Calculated properties

Within r2SCAN + Kubo-Greenwood on PBEsol geometries, the amorphous phase of Ru54Si36O10 (simulated melt quench, clamped nuclei) (remark: this method missed its lab check on glasses; its elements have begun to separate, so it may depend on the cell's size; a learned potential made the glass) is found to have a ρ_res of 259 micro-ohm cm.

Within r²SCAN, a Ga atom (bonded to 5 O; 3.55 Å from the defect) at an O vacancy holding one H (charge -1; as H on metal; the missing O was bonded to 3 Ga; nearest metals Ga at 1.4 Å, Ga at 1.9 Å, Ga at 2.0 Å, Ga at 3.2 Å and Ga at 3.5 Å) in amorphous indium gallium oxide with an atomic In:Ga ratio of 1:5 (remark: such values missed their lab check; a learned potential made the glass; metals trap two of the electrons, and in HSE06 such forms are almost never as stable as charge +1) is found to have a ⁷¹Ga NMR quadrupolar coupling parameter C_Q of -22.3 MHz and a quadrupolar asymmetry of 0.75.

Within binary-encounter-Bethe (BEB) theory on G0W0 levels//ωB97X-D3(BJ), gaseous RhCp(CO) (name: carbonyl(cyclopentadienyl)rhodium) (remark: not checked against measurements; a ground state's spin is unsure) is found to have a σ_ion (total, electron impact, 50 eV) of 21.3 Å², a σ_ion (total, electron impact, 70 eV) of 22.4 Å², a σ_ion (total, electron impact, 100 eV) of 21.9 Å², a σ_ion (total, electron impact, 200 eV) of 17.7 Å², a σ_ion (total, electron impact, 500 eV) of 10.5 Å² and a σ_ion (total, electron impact, 1000 eV) of 6.43 Å².

the reactant complex of the gas-phase insertion MoHCp(CO)3 + SiF2 → Mo(SiHF2)Cp(CO)3 (singlet state) was studied in ωB97X-D3(BJ), where its interatomic distance R(Mo-H) for the bond cleaved during the reaction equals 1.73 Å, its Mo-H MBO (bond broken on reaction) equals 0.62, its distance between the Mo and Si atoms that become bonded in the reaction equals 3.58 Å, its bond order (Mayer) of the Mo–Si bond formed on going from reactants to products equals 0.17, its distance between the Si and H atoms that become bonded in the reaction equals 2.00 Å and its bond order (Mayer) of the Si–H bond formed on going from reactants to products equals 0.25.

Within DD-PBE0 on r2SCAN geometries, amorphous In2O3 with one added Co atom (charge state -1, EF at midgap, averaged over the lowest-energy site of each cell) (remark: not checked against measurements; a learned potential made the glass; charge or spin leaves the guest in some cells; an electronic state is unsure) is found to have a solution energy relative to a free Co atom of -2.48 eV.

Within harmonic transition-state theory on RPBE//rev-vdW-DF2, the reaction Ru(EtCp)2* + O* → Ru(cyclo[C(CH2CH2)CHCHCHCH])(EtCp)* + OH* on Ru(10-11) (remark: an adsorbate's ring lies on the surface, and has nearly left its metal) is found to have a log10 of the backward rate constant in site⁻¹ s⁻¹ at 300 °C and unit coverages of -11.2.

Within RPBE on r2SCAN geometries, tantalum impurity atoms dissolved in titanium carbide (space group Fm-3m) (Δμi ≤ 0 and vacancy E_f ≥ 0 as the only bounds on the rich limits, no limits from other compounds) (remark: not checked against measurements; this route is in doubt) is found to have an equilibrium Ea for interstitial diffusion from the ground-state site, Ti-rich of 11.97 eV and an equilibrium Ea for interstitial diffusion from the ground-state site, C-rich of 12.47 eV.

An O atom (bonded to 3 In and 1 Ga; 2.70 Å from the defect) at interstitial H (charge -1; as H on metal; nearest metals In at 1.8 Å, In at 2.2 Å, Ga at 2.7 Å, Zn at 2.8 Å and Ga at 2.9 Å) in amorphous In-Ga-Zn oxide (In:Ga:Zn = 2:1:2) was studied in HSE06 on r2SCAN geometries (remark: such values missed their lab check; a learned potential made the glass; usually not the lowest form at this charge), where its ¹⁷O C_Q equals -2.89 MHz.

Within GGA-PBEsol, a single Mo adatom on Pt(111) with a quarter monolayer of Cl (remark: the clean slab's structure differs between functionals; the added element's arrangement is assumed) is found to have a shortest distance to an Cl atom at the transition state of the lowest-barrier hop of 2.23 Å, an adatom z coordinate at the saddle point of the easiest hop, with the clean surface's topmost atom at z = 0 of 0.02 Å, a Bader charge at the saddle point for the most favorable hop of 1.48 e and a magnitude of the adatom's Hirshfeld magnetic moment (spin only) at the easiest hop's transition state of 0.00 μB.

A phosphorus substitutional on aluminum (P_Al) in wurtzite aluminum nitride (space group P63mc) (charge state -2, Cs symmetry) was studied in RPBE at r2SCAN's lattice, where its interatomic distance d_P–N from the defect P, averaged over 2 adjacent N atoms equals 1.852 Å.

La-doped, O-deficient tetragonal Hf0.5Zr0.5O2 (P42/nmc) with La on 12.5% of cation sites and compensating vacancies on 3.12% of O sites (epitaxial constraint: polar phase (111), biaxial strain -2%, orientation of lowest energy for this phase, 1 SQS, Hf14Zr14La4O62) was studied in HSE06 on r2SCAN+rVV10 geometries (remark: the same calculation in r2SCAN+rVV10 missed its lab check; the tetragonal cell is distorted, and is tetragonal only on average), where its energy relative to the antipolar Pbca film equals -38.8 meV per formula unit.

InGaZnO4 (space group R3m) with 6.25% Ce substitution on the Ga sublattice (7.7×10²⁰ cm⁻³) (gallium and zinc occupying different crystal layers, neutral dopant superlattice, r2SCAN cell parameters of the undoped host, SOC excluded) was studied in TASK on r2SCAN geometries (remark: not checked against measurements; its carriers are neither clearly free nor bound), where its mean energy of the minority-spin Ce f level in the conduction band (above the valence band edge) equals 4.50 eV, its bottom of the minority-spin Ce f level in the conduction band (above the valence band edge) equals 4.21 eV, its top of the minority-spin Ce f level in the conduction band (above the valence band edge) equals 5.26 eV, its filling of the minority-spin Ce f level in the conduction band equals 0.0 % and its share on Ce of the minority-spin Ce f level in the conduction band equals 84 %.

the aqueous cleavage of the Si-O bond of Si(OH)3-OC2H5 (a cluster model of deposited SiO2) by water (helped by H3PO4) (3 additional explicit water molecules, 1 M etchant, associative mechanism) was studied in ωB97M-V/SMD//B3LYP-D4 (remark: this method missed its lab check), where its gas-phase electronic contribution to the activation free energy at 25 °C equals -51.8 kJ mol⁻¹, its continuum solvation term of the activation Gibbs energy ΔG‡ at 25 °C equals 46.5 kJ mol⁻¹, its zero-point energy contribution to the Gibbs free energy of activation at 25 °C equals 8.0 kJ mol⁻¹, its thermal contribution to the activation enthalpy (excluding zero-point energy) at 25 °C equals -5.8 kJ mol⁻¹ and its activation entropy term −TΔS‡ at 25 °C equals 69.3 kJ mol⁻¹.

Within rev-vdW-DF2, the reaction SiCl* → Cl* + Si* on Si-terminated NbSi2(10-12) precovered with 3.9 N per nm² (surface cell area 1.53 nm²) (remark: not checked against measurements; the surface itself rearranges; the layer rearranges into a lower form than its reference; the layer has a lower arrangement that the search missed; the search may have missed a lower arrangement of the layer) is found to have a reaction energy for separately adsorbed reactants and products of 0.01 eV.

Within r2SCAN+rVV10, layered h-Al0.75Sc0.25N (constrained flat) doped with 2.08 cat.% Be and with O on 2.08% of the anion sites (zero pressure, one Al35Sc12BeN47O SQS) (remark: not checked against measurements) is found to have an energy relative to the wurtzite phase of 116.9 meV per formula unit.

Within rev-vdW-DF2, the reaction NiCp(NO)* → Ni(Cp)* + NO* on Si-terminated NiSi2(111) precovered with 15.6 Si per nm² (surface cell area 1.15 nm²) (remark: this method puts whole depositions too far uphill; the surface itself rearranges) is found to have a reaction energy for separately adsorbed reactants and products of -0.16 eV.

O atoms dispersed at random in the lattice interstices of trinickel aluminide (space group Pm-3m) (c = 5.8/100 per lattice site, FM starting guess) was studied in GGA-PBEsol (remark: any ferromagnetism of this host is weak, and may not be real), where its site-averaged absolute magnetic moment equals 0.11 μB and its largest local magnetic moment magnitude equals 0.30 μB.

the reaction AlCpI2* → AlCpI* + I* on Al/Cu-terminated θ-CuAl2(101) was studied in rev-vdW-DF2 (remark: this method missed its lab check; the top lies below the separated reactants or products), where its forward activation barrier from the adsorbed reactant equals 0.01 eV and its apparent activation barrier, referenced to the gas-phase reactant equals -1.95 eV.

A C atom (in C6H15O3Ti; bonded to 3 H and C; one of 3 alike) of the adsorbed product of the step O-H* + Ti(OEt)4 → O-Ti(OEt)3* + EtOH on hydroxylated anatase TiO2(001), with 4.7 terminal OH per nm² (coverage 0.78 per nm²) was studied in r2SCAN+rVV10 (remark: the real surface's full reconstruction is left out; the product may have lower forms), where its interatomic distance between bonded C and H atoms equals 1.09 Å, its carbon–carbon bond length equals 1.51 Å and its height h above the top non-H atom of the adsorbate-free slab equals 2.7 Å.

Li on Ga's site next to P on N's site in wurtzite GaN (space group P63mc) (charge +1, spin 1/2, about C1 symmetry, nucleus: Ga with 3 N at 1.92 to 1.95 Å and 1 P at 2.33 Å, 2.33 Å from the atom with the most spin, mean of 2 alike) was studied in PBEsol on HSE06 geometries (remark: this charge is never the stable one; the isotropic part lacks core polarization), where its A_iso(⁶⁹Ga) equals 17.4 MHz and its axial hyperfine coupling constant b of ⁶⁹Ga (with A∥ = a + 2b) equals 10.2 MHz.

Within HISS, V_O + N near the interface of a-HfO2 on a-SiO2 (z = 0.8 Å into amorphous SiO2, with z = 0 at interface 1) (remark: one site in one model; a nearby site is lower; a lower state of another sort isn't counted; not checked against measurements) is found to have a nitrogen binding energy (positive when bound, relative to the free atom) for EF at the top of the valence band of amorphous HfO2 of 0.99 eV.

The removal of one surface atom as SiI(g) on H-terminated Si(110) surface, one H atop each top Si atom, after I substitution of 7.2 H nm⁻² (1.25 nm² surface cell) was studied in HSE06//r2SCAN+rVV10 (remark: not checked against measurements; a rebuilt layer, which a real surface needn't reach; an upper bound), where its ΔE_rem (minimum over sites found, any ligands supplied by the surface) equals 4.79 eV.

Within HSE, the magnesium-vacancy pair (Mg_Sc–Va_O) in cubic scandia (space group Ia-3) (most favourable atomic arrangement for each defect charge) (remark: its two charges lie on unlike sites or axes; not checked against measurements) is found to have an ε(0/1+) − Ev of 3.92 eV, a pressure derivative of the (+1/0) level position above the valence-band maximum of -7 meV/GPa and a pressure derivative of the (+1/0) level depth below the conduction-band minimum of 16 meV/GPa.

Within GGA-PBEsol, a (111) superlattice of perovskite SrZrO3 and BaZrO3 (1 and 1 cation planes in turn, stress-free, space group Pmn21, pseudocubic axes a ≤ b ≤ c) (remark: not checked against measurements; the cell is polar, so this may be a frozen ferroelectric's response) is found to have a point-charge polarization with formal ionic charges of 2.9 μC/cm2.

Within BEEF-vdW on rev-vdW-DF2 geometries, an ordered monolayer of the alcohol C8H18O (R-OH → RO* + ½ H2, R = octyl) on clean (110) facet of NiAl (areal density 3.46 nm⁻², 2-molecule supercell) (remark: this kind of calculation missed its lab check; such changes were mostly too negative) is found to have a work function shift ΔΦ on coating of -1.71 eV.

The 11 O atoms (those within 4 Å of the defect) at interstitial H (charge -1; as H on metal; nearest metals Ga at 1.6 Å, In at 2.3 Å, In at 3.0 Å, Ga at 3.4 Å and In at 3.5 Å) in amorphous indium gallium oxide with an atomic In:Ga ratio of 3:1 was studied in r²SCAN (remark: not checked against measurements; a learned potential made the glass; usually not the lowest form at this charge; includes a lasting rearrangement of the glass; without the cell's charged background, about 0.2 eV higher per unit of positive charge), where its mean initial-state O 1s core-level shift (CLS) in binding energy vs. the same atoms without the defect equals -0.12 eV.

the reaction Rh(C2H4)2(acac)* → Rh(C2H4)(acac)* + C2H4* on Rh(111) precovered with 5.7 NH per nm² (1.57 nm² cell, acac: acetylacetonate) was studied in optB88-vdW//rev-vdW-DF2 (remark: the same calculation in rev-vdW-DF2 missed its lab check on clean surfaces' barriers; the barrier may be far too high, as the path may not begin at the reactant's lowest pose; DFT didn't follow the whole path), where its forward activation barrier from the adsorbed reactant equals 1.38 eV.

Al(CH3)Cl2 adsorbed on the ZrAl3(110) surface, D0₂₃ structure, Al-terminated was studied in rev-vdW-DF2 (remark: this method missed its lab check on binding energies), where its harmonic Gibbs free energy of adsorption at 10 Pa and 200 °C equals -0.63 eV, its harmonic Gibbs free energy of adsorption at 10 Pa and 300 °C equals -0.37 eV and its harmonic Gibbs free energy of adsorption at 10 Pa and 400 °C equals -0.11 eV.

the aqueous cleavage of the Si-Si bond of SiF3-SiH3 (a cluster model of silicon) by F⁻ with NH4⁺ (3 further explicit waters, etchant at 1 mol/L, its parts already together, associative path) was studied in B3LYP-D4/C-PCM (remark: this method missed its lab check), where its free-energy increase ΔG at 25 °C between the two states identified by ωB97M-V as setting the barrier equals 101.3 kJ mol⁻¹.

Within harmonic transition-state theory on rev-vdW-DF2, the reaction SiH4* → SiH3* + H* on Si-terminated tetragonal WSi2(112) precovered with 14.5 Si per nm² (1.24 nm² cell) (remark: this method missed its lab check on clean surfaces' barriers; the surface itself rearranges; the layer rearranges into a lower form than its reference; an adsorbed state may be short-lived; the search may have missed a lower arrangement of the layer) is found to have a log10 kf(200 °C) in s⁻¹ of 7.0, a log10 kf(300 °C) in s⁻¹ of 7.7 and a log10 kf(400 °C) in s⁻¹ of 8.2.

Within RPBE at r2SCAN's lattice, the phosphorus-phosphorus pair (P_In–P_In) in zinc blende indium phosphide (space group F-43m) (charge 0, C1 symmetry, local vibrational mode: the 3rd highest of 15 found about its light atoms) (remark: further local modes may be missing) is found to have a harmonic wavenumber for a supercell of 64 lattice sites with single-k-point sampling of 368 cm^-1.

Within rev-vdW-DF2 on r2SCAN+rVV10 geometries, lone zirconium atom on a free-standing one-layer GaSe membrane with one missing Se atom in the top face (remark: the same calculation in r2SCAN+rVV10 missed its lab check) is found to have an energy at the top of the pass-through barrier, relative to the atom far from the sheet of -2.92 eV and a transition-state energy of through-layer migration, adatom on the pristine layer as reference of 2.30 eV.